Sr3NpO6 [No. 148], 237Np Mössbauer parameters by r2SCAN → average isomer shift relative to NpAl2 -61 mm/s
Ba4YNp3O12 [No. 12], 237Np Mössbauer parameters by r2SCAN → average isomer shift relative to NpAl2 -20 mm/s
K2RhNp3O12 [No. 1], 237Np Mössbauer parameters by r2SCAN → average isomer shift relative to NpAl2 -58 mm/s
Rb4Np3O10 [No. 139], 237Np Mössbauer parameters by r2SCAN → average isomer shift relative to NpAl2 -42 mm/s
Np2ONS [No. 156], 237Np Mössbauer parameters by r2SCAN → average isomer shift relative to NpAl2 6 mm/s
K2ScNp3O12 [No. 12], 237Np Mössbauer parameters by r2SCAN → average isomer shift relative to NpAl2 -69 mm/s
Rb2Np3O8(TeO3)2 [No. 2], 237Np Mössbauer parameters by r2SCAN → average isomer shift relative to NpAl2 -50 mm/s
Cs2AgNp3S8 [No. 1], 237Np Mössbauer parameters by r2SCAN+rVV10 → average isomer shift relative to NpAl2 -8 mm/s
Ba3Np2VO9 [No. 9], 237Np Mössbauer parameters by r2SCAN → average isomer shift relative to NpAl2 -24 mm/s
Na3Np4O12 [No. 148], 237Np Mössbauer parameters by r2SCAN → average isomer shift relative to NpAl2 -40 mm/s
Rb2YNp3O12 [No. 2], 237Np Mössbauer parameters by r2SCAN → average isomer shift relative to NpAl2 -67 mm/s
Rb2TlNp2O7 [No. 2], 237Np Mössbauer parameters by r2SCAN → average isomer shift relative to NpAl2 -46 mm/s
Rb2InNp3O12 [No. 12], 237Np Mössbauer parameters by r2SCAN → average isomer shift relative to NpAl2 -68 mm/s
K2MgNp3O12 [No. 2], 237Np Mössbauer parameters by r2SCAN → average isomer shift relative to NpAl2 -73 mm/s
neptunium tetrafluoride [No. 15], 237Np Mössbauer parameters by r2SCAN → average isomer shift relative to NpAl2 -5 mm/s
NpSi [Cmcm], 237Np Mössbauer spectrum by r2SCAN → average isomer shift relative to NpAl2 6 mm/s
CsK2Np3S8 [No. 7], 237Np Mössbauer parameters by r2SCAN+rVV10 → average isomer shift relative to NpAl2 -7 mm/s
Rb4KNp3O12 [No. 139], 237Np Mössbauer parameters by r2SCAN → average isomer shift relative to NpAl2 -64 mm/s
Fr4Np3Si4O17 [No. 12], 237Np Mössbauer parameters by r2SCAN → average isomer shift relative to NpAl2 -27 mm/s
La3NpO7 [P-1], 237Np Mössbauer spectrum by r2SCAN → average isomer shift relative to NpAl2 -35 mm/s
Rb2Np3IrO12 [No. 1], 237Np Mössbauer parameters by r2SCAN → average isomer shift relative to NpAl2 -57 mm/s
CuMnNp2O8 [No. 2], 237Np Mössbauer parameters by r2SCAN → average isomer shift relative to NpAl2 -43 mm/s